At the HISS level, gold substituting for zirconium in monoclinic zirconium(IV) oxide (net spin 1 μB at charge -2 and 0 μB at charge -3, in a metastable form at charge -2) (remark: it has rearranged away from the named sites; this method missed its lab check) shows a trap level E_t − E_v (3-/2-) of 3.69 eV and a trap depth E_c − E_t (3-/2-) of 2.45 eV.
According to HISS, carbon substituting for oxygen in alpha-aluminum(III) oxide (R-3c) (net spin 1 μB at charge +1 and 2 μB at charge 0) (remark: one charge is never the lowest (negative U); this method missed its lab check) has a trap level E_t − E_v (0/+) of 3.35 eV and a trap depth E_c − E_t (0/+) of 6.10 eV.
According to HSE06, zinc substituting for silicon in 4H-carborundum (on the hexagonal site of Si, net spin 3 μB at charge +1 and 2 μB at charge 0) (remark: the spin is unsure) has a trap level E_t − E_v (0/+) of 0.22 eV and a trap depth E_c − E_t (0/+) of 2.92 eV.
At the HSE06 level, barium substituting for lanthanum in hexagonal lanthanum sesquioxide (P-3m1) (remark: r2SCAN misplaces the host's 4f levels; the carriers may be the host's own; a charge may not be stable; the host's gap may be too narrow; not checked against measurements) shows a trap level E_t − E_v (+/2+) of 0.36 eV and a trap depth E_c − E_t (+/2+) of 4.88 eV.
At the DD-r2SCAN level, hydrogen in an interstitial position next to iron substituting for gallium in beta-gallium sesquioxide (C2/m) (in its lowest form at each charge) (remark: the pair may not be bound; not checked against measurements) shows a trap level E_t − E_v (+/2+) of 0.61 eV, a linear pressure coefficient of ε(+2/+1) − E_VBM of 12 meV/GPa and a pressure coefficient of E_C − ε(+2/+1) of 32 meV/GPa.
According to HSE06, C on O's site next to a vacancy of O in monoclinic HfO2 (P21/c) (on the O site with 4 Hf neighbours at a mean 2.20 Å and the O site with 3 Hf neighbours at a mean 2.08 Å, net spin 1 μB at charge +3 and 0 μB at charge +2, in a metastable form at charge +3) (remark: it has rearranged away from the named sites; one charge is never the lowest (negative U)) has a trap level E_t − E_v (2+/3+) of 2.02 eV and a trap depth E_c − E_t (2+/3+) of 3.70 eV.
At the HSE06 + a hydrogenic model with r2SCAN's band mass level, bromine substituting for selenium in ordered Mg₀.₅Zn₀.₅Se (P-4m2) (an ordered alloy) (remark: the host's gap may be too narrow; this method missed its lab check) shows a trap level E_t − E_v (0/+) of 2.90 eV and a trap depth E_c − E_t (0/+) of 0.04 eV.
According to HSE06, Si on N's site next to interstitial H in β-Si3N4 (P63/m) (on the N site with 3 Si neighbours at a mean 1.74 Å, net spin 0 μB at charge 0 and 1 μB at charge -1) (remark: one charge is never the lowest (negative U)) has a trap level E_t − E_v (-/0) of 4.98 eV and a trap depth E_c − E_t (-/0) of 0.79 eV.
At the r2SCAN with HSE06 band edges level, platinum substituting for tungsten in tungstia (P2₁/c) (remark: spin-orbit coupling matters here, and is left out; less sure for a partly filled d or f shell; the host's gap is unsure) shows a trap level E_t − E_v (2-/-) of 1.58 eV and a trap depth E_c − E_t (2-/-) of 1.53 eV.
According to HSE06, an oxygen monovacancy next to scandium substituting for hafnium in ordered Hf₀.₅Zr₀.₅O₂ (Pc) (on the O site with 2 Hf + 2 Zr neighbours at a mean 2.19 Å, net spin 1 μB at charge -2 and 0 μB at charge -3, in a metastable form at charge -3) (remark: the pair isn't bound at some charges; the host itself traps this carrier about as well) has a trap level E_t − E_v (3-/2-) of 5.53 eV and a trap depth E_c − E_t (3-/2-) of 0.08 eV.
According to r2SCAN, a gallium monovacancy next to tin substituting for gallium in gallium monoarsenide (in its lowest form at each charge) has a trap level E_t − E_v (2-/-) of 0.34 eV, a linear pressure coefficient of ε(-1/-2) − E_VBM of -1 meV/GPa and a pressure coefficient of E_C − ε(-1/-2) of 111 meV/GPa.
According to HSE06, Al on Mo's site beside a vacancy of S in free-standing monolayer 2H-MoS2 (remark: such values missed their lab check) has a trap level E_t − E_v (2-/-) of 2.43 eV, a trap depth E_c − E_t (2-/-) of -0.21 eV and a (-1/-2) charge transition level relative to the vacuum level of -3.95 eV.
At the DD-RSH-CAM level, niobium substituting for cadmium in cadmium(II) telluride (remark: spin-orbit coupling matters here, and is left out; less sure for a partly filled d or f shell; a charge may not be stable) shows a trap level E_t − E_v (+/2+) of 0.09 eV and a trap depth E_c − E_t (+/2+) of 1.87 eV.
At the HSE06 level, sulfur substituting for phosphorus in ordered In₀.₅Al₀.₅P (P-4m2) (remark: a charge may not be stable; this method missed its lab check) shows a trap level E_t − E_v (-/+) of 2.17 eV and a trap depth E_c − E_t (-/+) of 0.09 eV.
At the DD-RSH-CAM level, nickel in an interstitial position in ordered AlSb₀.₇₅As₀.₂₅ (P-43m) (an ordered alloy) (remark: a lower state may be missing; spin-orbit coupling matters here, and is left out; less sure for a partly filled d or f shell; this method missed its lab check) shows a trap level E_t − E_v (+/2+) of 0.43 eV and a trap depth E_c − E_t (+/2+) of 1.04 eV.
According to DD-RSH-CAM, Pb on Al's site in MgAl2O4 spinel (Fd-3m) (remark: spin-orbit coupling matters here, and is left out; a charge may not be stable; the host's gap may be too wide; this method missed its lab check) has a trap level E_t − E_v (2-/-) of 8.55 eV, a trap depth E_c − E_t (2-/-) of 0.68 eV, a trap level E_t − E_v (3-/2-) of 8.72 eV and a trap depth E_c − E_t (3-/2-) of 0.51 eV.
According to G0W0@r2SCAN + r2SCAN relaxation energies, platinum in an interstitial position in wurtzite beryllium monoxide (P6₃mc) (remark: a lower state may be missing; spin-orbit coupling matters here, and is left out; less sure for a partly filled d or f shell; the host's gap may be too narrow; not converged with the cell's size; not checked against measurements) has a trap level E_t − E_v (0/+) of 4.27 eV and a trap level E_t − E_v (2-/0) of 7.65 eV.
At the HSE06 level, cadmium substituting for indium in bixbyite diindium trioxide (on the In site with 6 O neighbours at a mean 2.19 Å, net spin 2 μB at charge +1 and 1 μB at charge 0) (remark: the same atoms are lower as another defect; the host itself traps this carrier about as well) shows a trap level E_t − E_v (0/+) of 0.42 eV and a trap depth E_c − E_t (0/+) of 2.19 eV.
According to HISS, hydrogen in an interstitial position next to a substitutional silicon atom in cubic diamond (carbon) (net spin 1 μB at charge 0 and 0 μB at charge -1, in a metastable form at charge -1) (remark: the pair isn't bound at some charges; this method missed its lab check) has a trap level E_t − E_v (-/0) of 4.29 eV and a trap depth E_c − E_t (-/0) of 1.73 eV.
According to HSE06, aluminum substituting for cadmium in ordered Mg₀.₇₅Cd₀.₂₅Te (P-43m) (an ordered alloy) (remark: spin-orbit coupling matters here, and is left out; the host's gap may be too narrow; this method missed its lab check) has a trap level E_t − E_v (-/+) of 2.58 eV and a trap depth E_c − E_t (-/+) of 0.17 eV.
At the r2SCAN with HSE06 band edges level, palladium substituting for magnesium in ordered Mg₀.₅Zn₀.₅O (Pmc2₁) (an ordered alloy) (remark: less sure for a partly filled d or f shell; the host's gap may be too narrow) shows a trap level E_t − E_v (+/2+) of 0.61 eV, a trap depth E_c − E_t (+/2+) of 3.25 eV, a trap level E_t − E_v (0/+) of 1.86 eV, a trap depth E_c − E_t (0/+) of 2.01 eV, a trap level E_t − E_v (-/0) of 3.20 eV and a trap depth E_c − E_t (-/0) of 0.67 eV.
According to HSE06, antimony substituting for indium in indium monophosphide (in its lowest form at each charge) has a trap level E_t − E_v (+/2+) of 0.86 eV, a linear pressure coefficient of ε(+2/+1) − E_VBM of 16 meV/GPa and a pressure coefficient of E_C − ε(+2/+1) of 72 meV/GPa.
According to HISS, aluminum substituting for germanium in alpha-quartz germanium(IV) oxide (P3₁21) (net spin 2 μB at charge +1 and 1 μB at charge 0, in a metastable form at charge 0) (remark: this method missed its lab check) has a trap level E_t − E_v (0/+) of 1.23 eV and a trap depth E_c − E_t (0/+) of 5.68 eV.
At the HSE06 level, a magnesium monovacancy in magnesium monoxide (net spin 2 μB at charge 0 and 1 μB at charge -1) shows a trap level E_t − E_v (-/0) of 0.76 eV and a trap depth E_c − E_t (-/0) of 5.78 eV.
At the HSE06 level, hydrogen in an interstitial position next to carbon substituting for silicon in α-quartz silicon(IV) oxide (P3₂21) (net spin 0 μB at charge +1 and 1 μB at charge 0, in a metastable form at charge 0) (remark: one charge is never the lowest (negative U)) shows a trap level E_t − E_v (0/+) of 5.18 eV and a trap depth E_c − E_t (0/+) of 2.64 eV.
At the DD-RSH-CAM level, Mn on Ti's site in tetragonal BaTiO3 (P4mm) (remark: the perfect host is probably unstable at 0 K; less sure for a partly filled d or f shell; a charge may not be stable; this method missed its lab check) shows a trap level E_t − E_v (0/+) of 0.98 eV, a trap depth E_c − E_t (0/+) of 3.34 eV, a trap level E_t − E_v (-/0) of 1.21 eV and a trap depth E_c − E_t (-/0) of 3.10 eV.
According to HSE06 + a hydrogenic model with r2SCAN's band mass, selenium substituting for arsenic in ordered AlSb₀.₅As₀.₅ (P-4m2) (an ordered alloy) (remark: spin-orbit coupling matters here, and is left out; this method missed its lab check) has a trap level E_t − E_v (0/+) of 1.32 eV and a trap depth E_c − E_t (0/+) of 0.02 eV.
At the HSE06 level, tungsten substituting for carbon in silicon carbodiimide nitride (Aea2) (remark: spin-orbit coupling matters here, and is left out; less sure for a partly filled d or f shell; a charge may not be stable; the carriers may be the host's own; the host's gap may be too narrow) shows a trap level E_t − E_v (4-/3-) of 5.68 eV and a trap depth E_c − E_t (4-/3-) of 0.10 eV.
At the HSE06 level, Be on Y's site in rhombohedral YOF (R-3m) (remark: the host's gap may be too narrow; not checked against measurements) shows a trap level E_t − E_v (-/+) of 1.61 eV and a trap depth E_c − E_t (-/+) of 5.03 eV.
At the DD-RSH-CAM level, Sr on B's site in cubic BAs (F-43m) (remark: not converged with the cell's size; this method missed its lab check) shows a trap level E_t − E_v (0/+) of 0.36 eV and a trap depth E_c − E_t (0/+) of 1.43 eV.
According to HSE06, gallium substituting for lanthanum in rhombohedral lanthanum aluminium oxide (remark: r2SCAN misplaces the host's 4f levels; the carriers may be the host's own; a charge may not be stable; the host's gap may be too narrow) has a trap level E_t − E_v (0/2+) of 0.49 eV and a trap depth E_c − E_t (0/2+) of 4.98 eV.
At the DD-r2SCAN level, Al on Y's site in cubic Y2O3 (Ia-3) (on the Y site with 6 O neighbours at a mean 2.28 Å, net spin 2 μB at charge +2 and 1 μB at charge +1) shows a trap level E_t − E_v (+/2+) of 1.38 eV and a trap depth E_c − E_t (+/2+) of 5.43 eV.